## Li2Y2FeS5 in I4/mmm
r2SCAN results
density: 3.38 g/cm³
energy above competing phases: 194 meV/atom
cohesive energy: 4.70 eV/atom
states at Fermi level: 0.10 per eV per atom